Formula, Symmetry, System, Functional, Remark, Result
Hf₃S₈Zr, "Cm, no. 8", -, HSE06+D3(BJ), doubtful: it includes the strain energy of another functional's geometry, mixing energy relative to ZrS₂ and HfS₂ in the P63mc structure 0.609 meV atom⁻¹
GeSi₁₁Sn₂, "P1, no. 1", "substitutional gallium on the tin site (next to 2 Si and 2 Sn), site fraction 1/4", SevenNet-l3i5 (machine-learned potential), -, substitutional energy -0.6 eV
Cu₅Ga₇Sc, "C2, no. 5", "neutral gallium-site vacancy (next to 6 Cu, 7 Ga and 1 Sc), 26-atom cell, μ_i = μ_i(pure element)", DFT (r2SCAN), -, defect formation energy 1.2 eV
RbVN2, Fd-3m, "Nb substituting for V, 12.5% Nb", hybrid DFT (HSE06), -, theoretical largest gap near E_F 1.418 eV; theoretical occupied-unoccupied gap 1.418 eV
VCuGa2, P4/mmm, "neutral Cu vacancy, 32-atom cell, from the pure elements", DFT (r2SCAN), -, defect formation energy 0.8 eV
CsScS2, P63/mmc, "(11-20) surface, 3.8 Å film", hybrid DFT (HSE06), -, electron affinity 1.7 eV
PdAu14In, Amm2, "neutral Au vacancy (site 2 of 7), 32-atom cell, from the pure elements", MACE-MPA-0 (machine-learned potential), -, defect formation energy 0.5 eV
BiAlO3, Pcca, -, DSH, "doubtful: the k-points may have missed a band edge, or a crossing of bands", theoretical electronic band gap 4.3 eV
HfMg₂O₄, "Fd3̄m, no. 227", "neutral hafnium-site vacancy, 28-atom simulation cell", r²SCANh, -, theoretical largest gap near E_F 4.482 eV; theoretical occupied-unoccupied gap 4.482 eV
Ta3Nb4Co6, R-3m, "(10-11) surface, 8.4 Å film", hybrid DFT (HSE06), -, work function 4.1 eV
Cd₄MnS₄Se(100) surface, "I4̄, no. 82", 13.8 Å thick film, DFT (PBEsol), -, γ_surf 0.7 J/m^2
C₄N₈SiSn, "P4̄3m, no. 215", -, DFT (PBEsol), doubtful: two programs disagree under PBEsol, ΔH_f 0.1 eV/atom
Al₃Zr₅, "Fmmm, no. 69", -, MACE-MPA-0 (machine-learned potential), -, V/N 20 Å3/atom
In₅MgNi₆(100) surface, "C2/m, no. 12", 19.6 Å thick film, DFT (r2SCAN), -, work function 4.6 eV
AgPdTi₈Zn₂, "I4/mmm, no. 139", -, WC, doubtful: it includes the strain energy of another functional's geometry, mixing energy relative to Ti₄AgZn and Ti₄PdZn in the P4/mmm structure 7.424 meV atom⁻¹
Ca3Ni4Si4, I-43m, "neutral Si-on-Ni antisite, 33-atom cell, from the pure elements", rMS-RPBEl, doubtful: it includes the strain energy of another functional's geometry, defect formation energy 1.1 eV
Ti2TaC2N, P-3m1, -, MACE-MPA-0 (machine-learned potential), without LO-TO splitting, highest phonon wavenumber at q = 0 (without LO–TO splitting) 670 cm-1
Hf₃S₈Ti, "R3̄m, no. 166", "nanosheet, 1-layer slab", HSEsol+SOC, -, theoretical electronic band gap 1.4 eV
AlInMg₆, "P4/mmm, no. 123", "substitutional silver on the magnesium site (next to 2 Al, 2 In and 8 Mg), 16.7% Ag substitution", DFT (PBEsol), -, DOS within ~0.4 eV of E_F 0.394 states/eV per atom
Br₅Cs₂IZr, "I4mm, no. 107", "substitutional barium on the cesium site, site fraction 1/8", hybrid DFT (HSE06), -, theoretical largest gap near E_F 2.920 eV; net spin magnetic moment per cell 1 μB; highest spin moment of any atom 0.291 μB
orthorhombic ZnSiN2, Pna21, "Pt substituting for Zn, 1 in 8", hybrid DFT (HSE06), -, lattice parameter a 5.233 angstrom; b lattice parameter 6.350 angstrom; length of lattice vector c 5.028 angstrom; mean dopant-site bond length (CN = 4) 2.173 angstrom; relative change in mean atomic volume 1.408 %
LiFeCl4, I-4, "(100) surface, 11.1 Å film", hybrid DFT (HSE06), -, IP 9.0 eV
L10 CoNi, -, -, DFT (PBEsol), -, lattice parameter a 2.424 angstrom; length of lattice vector c 3.534 angstrom; mass per unit volume 9.404 g/cm3; mean nearest-neighbour distance 2.424 angstrom; shortest interatomic distance 2.424 angstrom
BaNbP2O8, P-3m1, "Sn substituting for P, 1 in 6", OFR2, -, DOS within ~0.4 eV of E_F 0.009 states/eV per atom
Hf2PdSb3, P-4m2, "Au substituting for Pd, 1 in 4", DFT (r2SCAN), -, DOS within ~0.4 eV of E_F 0.460 states/eV per atom
Pd₃S, "Cmcm, no. 63", -, r²SCAN+SOC, -, DOS within ~0.4 eV of E_F 0.503 states/eV per atom
ClNdTe, "P4/nmm, no. 129", -, hybrid DFT (HSE06), -, highest spin moment of any atom 2.865 μB
GeIrY(010) surface, "Pnma, no. 62", 8.5 Å thick film, DFT (LDA), -, work function 4.0 eV
TiTaW2, P-3m1, "neutral W vacancy (next to 4 Ti and 4 W), 36-atom cell", MS-PBEl, -, DOS within ~0.4 eV of E_F 1.050 states/eV per atom
AuCuSn(100) surface, "I4/mmm, no. 139", 8.2 Å thick film, DFT (LDA), -, γ_surf 1.3 J/m^2
Mo₆Nb₃Si₄V₃, "P1, no. 1", -, DFT (LDA), doubtful: it includes the strain energy of another functional's geometry, mixing energy relative to V₃Mo₃Si₂ and Nb₃Mo₃Si₂ in the R32 structure 27.11 meV atom⁻¹
Rh₂RuZr₃, "P4/mmm, no. 123", -, HSEsol, -, DOS within ~0.4 eV of E_F 0.606 states/eV per atom